DFT results

trigonal W<sub>4</sub>Al<sub>2</sub>CN (P-3m1, No. 164) by GGA-PBEsol -> formation energy -0.04 eV per atom
tetragonal Al<sub>2</sub>SbAs (P-4m2, No. 115) by PBE0 (remark: doubtful: it includes the strain energy of another functional's geometry) -> formation energy referenced to the F-43m phases of AlAs and AlSb 40.50 meV atom⁻¹